Computed values

TiAu2 (I4/mmm), Mg substituting for Au, 10% Mg by DFT-PBEsol => density of states within about 0.4 eV of the Fermi level 0.827 states/eV per atom, spin polarisation near the Fermi level 27.68 %, net spin moment of the cell 2.564 μB, largest spin moment on one atom 0.585 μB
Ca3PbH2 (Cmcm), (110) surface, 6.9 Å film by DFT-r2SCAN => surface energy 0.9 J/m²
Hf$_{3}$Te$_{2}$ (I4/mmm), Mo-on-Hf substitution (13-fold site), 1 of 15 replaced by r2SCAN+D3(BJ) => lattice constant a 3.657 Å, lattice constant c 18.18 Å, mean distance from the doped site to its 13 nearest neighbours 3.180 Å, change in volume per atom -1.396 %
NbW2S3Te3 (Cm) by r2SCAN+rVV10+SOC => density of states within about 0.4 eV of the Fermi level 0.323 states/eV per atom
ordered SiS$_{1.5}$Se$_{0.5}$ (Cm), Cl-on-S substitution (site 2 of 3), 1 of 24 replaced by HSE06+D3 => lattice constant a 11.67 Å, lattice constant b 5.627 Å, lattice constant c 5.641 Å, mean distance from the doped site to its 2 nearest neighbours 2.353 Å, change in volume per atom 0.418 %
HfTi$_{2}$AlN (Cmcm) by DFT-r2SCAN => density of states within about 0.4 eV of the Fermi level 0.517 states/eV per atom
kesterite-type copper zinc tin sulphide, Co-on-Zn substitution, 1 of 4 replaced by r2SCAN+rVV10 (remark: doubtful: it includes the strain energy of another functional's geometry) => substitution energy 0.8 eV
IrPt3Sb8 (R-3) by N12 => formation energy -0.4 eV per atom
HgGa4P4Se (R3m), (11-20) surface, 7.8 Å film by optB88-vdW => ionization energy 5.5 eV
Cu3Au-type Pt$_{3}$In, Y-on-In substitution, 1 of 8 replaced by optB88-vdW (remark: doubtful: it includes the strain energy of another functional's geometry) => substitution energy -3.1 eV
Sc$_{2}$InN (Cmcm), (001) face, 9.0 Å thick by HSE12 => computed band gap 0.0 eV
YScO3 (Pnma), (001) surface, 5.4 Å film by DFT-HSE06 => ionization energy 6.7 eV
Mg$_{4}$Co$_{3}$RhSi$_{2}$ (Amm2) by DFT-HSE06 (remark: doubtful: it includes the strain energy of another functional's geometry) => formation energy -0.2 eV per atom
Sc$_{8}$Ge$_{3}$BiTe$_{4}$ (R$\bar{3}$m), Si-on-Ge substitution, 1 of 6 replaced by DFT-r2SCAN => substitution energy 0.4 eV
Hf$_{5}$TiN$_{6}$ (P2/m), neutral Hf vacancy defect (site 3 of 3), 24 atoms/cell by PBEsol+DMFT => largest lasting moment of a d shell in the paramagnet 0.119 μB, largest instantaneous moment of a d shell 1.412 μB
HfZr$_{4}$Ti$_{2}$N$_{7}$ (R3m) by optB88-vdW => density of states within about 0.4 eV of the Fermi level 0.358 states/eV per atom